Calculations on AlIn$_{3}$Sb$_{4}$ (ε = +1.15%) with golden rule with model ε(q) on k·p from HSE with spin-orbit coupling, exact exchange interpolated by composition yield a log₁₀ C$_{p}$ (direct Auger) of -29.56 cm⁶/s.

With r²SCAN+rVV10, we obtain for Zr6CCl12 in R-3 a D$_{calc}$ of 3.82 g/cc and a cohesive energy of 5.14 eV/atom.

With HSE06, we obtain for AlInBaTe$_{4}$ in P4/nbm, tetragonal a computed E$_{g}$^dir of 1.84 eV.

Calculations on Ga$_{3}$Ni$_{2}$Co in P$\bar{3}$m1, trigonal with r2SCAN yield a largest atomic magnetic moment of 1.26 μB, a spontaneous magnetization of 0.00 T, an absolute value of the spin polarization at E$_{F}$ of 0.0 % and a magnetic energy difference ΔE = E$_{other}$ − E$_{FM}$ (lowest-energy other order) of -9 meV per magnetic atom.